Crystal; System; Theory; Remark; Common logarithm of the net per-site reaction rate in s⁻¹ at 150 °C, competition from other reactions ignored; Common logarithm of the net per-site reaction rate in s⁻¹ at 250 °C, competition from other reactions ignored; Common logarithm of the net per-site reaction rate in s⁻¹ at 350 °C, competition from other reactions ignored
Cu2O(100) with 5.6 bridging OH per nm² (a model of copper's native oxide); "reaction Hf(NMe2)4 → Hf(NMe2)3* + NMe2* (Hf(NMe2)4 = tetrakis(dimethylamido)hafnium) at a full inhibitor layer of ethanol (bound by EtOH + OH* → C2H5O* + H2O; 5.6 per nm²), less one molecule per cell,, 1.43 nm² cell, gas at 10 Pa"; transition-state theory on HSE06-D3(BJ)//r²SCAN+rVV10; "not checked against measurements; an unconfirmed saddle; other bonds change too; the product can fall back, so it assumes a further step that takes 1 s; with estimated vibrations"; -29.5; -27.6; -26.3